At the LDA level, FePb2C6As6 in P-31m shows a cell volume per atom of 19.7 Å³ per atom.

At the OFR2 level, Co2PdCu2 in C2/m (spins up-up-down) shows a maximum local spin moment of 1.677 μB and a total energy relative to the calculation initialised with parallel magnetic moments of 152.0 meV per Co atom.

According to r2SCAN+rVV10, TaW4Cr4 in I4/mmm has a theoretical energy gap of 0.00 eV.

According to TPSS, C10H24Cu2N4O8 in P-1 (8 GPa) (remark: not the ground state) has a magnetic moment per atom of 0.01 μB/atom.

At the rev-vdW-DF2 level, Pb2CdCl6 in P-31m shows a cell volume per atom of 29.1 Å³ per atom.

According to rev-vdW-DF2, In2S2Te in R3m (remark: without LO-TO splitting) has a top zone-centre optical mode of 254 cm-1.

At the HSE06 level, Li2GeI4 in I4/mmm shows a theoretical energy gap of 1.27 eV.

According to r²SCAN, Y3Sc2SiTe5 in C2/m has a cell volume per atom of 29.7 Å³ per atom.